DFT results

With MACE-MPA-0 (machine-learned potential), we obtain for BaLaNS (space group #29) a B0 of 44 GPa.
Calculations on Sc4CoCu3 (space group P4/mmm) with DFT-LDA yield a B0 of 115 GPa.
Calculations on PbTa7O9 (space group #123) with DFT (r2SCAN) yield a B0 of 236 GPa.
With DFT (PBEsol), we obtain for Cs2PF6 (space group #225) a B0 of 17 GPa.
With SevenNet-l3i5 (machine-learned potential), we obtain for HfZrS2 (space group Pmma) a B0 of 142 GPa.
Calculations on HfPdMnGa (space group #216) with DFT (r2SCAN) yield a B0 of 176 GPa.
Calculations on Sr2Ir (space group #12) with PET-OMAD-S (machine-learned potential) yield a B0 of 31 GPa.
With PET-MAD-S 1.6 (machine-learned potential), we obtain for LiPbBr3 (space group #221) a B0 of 20 GPa.
Calculations on Li2CdGeS3Se (space group #8) with PET-OMat-S (machine-learned potential) yield a B0 of 38 GPa.
With hybrid DFT (HSE06), we obtain for La2CrAlO6 (space group #123) (remark: not the ground state) a B0 of 209 GPa.
Calculations on chalcopyrite BeGeN2 with MACE-MPA-0 (machine-learned potential) yield a B0 of 198 GPa.
Calculations on Zn8S5Se2Te (space group #156) with Stillinger-Weber (force field) yield a B0 of 96 GPa.
Calculations on BiSbO4 (space group I41/amd) with DFT (PBEsol) yield a B0 of 116 GPa.
With MACE-MPA-0 (machine-learned potential), we obtain for ZnCoC4N4Se4 (space group #82) a B0 of 6 GPa.
With PET-OMat-S (machine-learned potential), we obtain for Ta4V3CrFe4 (space group #10) a B0 of 197 GPa.
Calculations on Fe3Ni5 (space group P4/mmm) with PET-OMat-S (machine-learned potential) yield a B0 of 166 GPa.
Calculations on WPtGe (space group #62) with DFT (r2SCAN) yield a B0 of 243 GPa.
Calculations on Fe4Co3MnB4 (space group #38) with PET-OMat-S (machine-learned potential) yield a B0 of 232 GPa.
With DFT (PBEsol), we obtain for NaSbO2 (space group C2/c) a B0 of 41 GPa.
With DFT (r2SCAN), we obtain for Cu5Zn2Al (space group #139) a B0 of 142 GPa.
Calculations on AuGaSSe (space group P3m1) with r2SCAN+D3(BJ) yield a B0 of 19 GPa.
With DFT (PBEsol), we obtain for Ti10Mn8FeNi (space group #139) a B0 of 198 GPa.
With SevenNet-l3i5 (machine-learned potential), we obtain for SnPtO4 (space group P2/m) (remark: doubtful) a B0 of 199 GPa.
With DFT (PBEsol), we obtain for Sc2FeGa4Ge2 (space group #139) a B0 of 99 GPa.
Calculations on ZrAu3 (space group #59) with DFT (PBEsol) yield a B0 of 171 GPa.
Calculations on In2Al3As3P2 (space group #44) with PET-MAD-S 1.6 (machine-learned potential) yield a B0 of 67 GPa.
With MACE-MPA-0 (machine-learned potential), we obtain for CoZn2Ge (space group #194) a B0 of 139 GPa.
Calculations on D022 tantalum trialuminide (space group #139) with MACE-MPA-0 (machine-learned potential) yield a B0 of 161 GPa.
Calculations on CrFe5Ga2 (space group #139) with DFT (r2SCAN) (remark: doubtful: it relaxed to a cell whose proportions differ from the given one's by over 8%) yield a B0 of 146 GPa.
With MACE-MPA-0 (machine-learned potential), we obtain for Hf6Ga2Si (space group P4/mmm) a B0 of 104 GPa.
Calculations on Ru3Mo4 (space group I4/mmm) with DFT (r2SCAN) (remark: doubtful: the cell is unstable against strain in DFT) yield a B0 of 263 GPa.
With DFT (r2SCAN), we obtain for RePd12 (space group #204) a B0 of 177 GPa.